DFT results

Task: estimate the r2SCAN+rVV10 result for the reaction [C3H5O]* + MoCl5 → Cl* + [C3H5O]MoCl4 at a full inhibitor layer of acetone (bound by acetone → C3H5O* + ½ H2; 4.7 per nm²) on bare (110) face of tungsten (surface cell area 1.48 nm²).
Answer: d(Mo–O) of the reacting pair at the TS 3.02 Å, d(Mo–Cl) of the reacting pair at the TS 2.73 Å and d(Cl–W) of the reacting pair at the TS 3.66 Å